Calculated properties

Compound & Space group & Functional & Remark & Highest-frequency Γ mode without LO–TO splitting [cm⁻¹] \\
\hline
Ga$_3$AlS$_6$ & Cm, No. 8 & SevenNet-0 (machine-learned potential) & without LO-TO splitting & 359 \\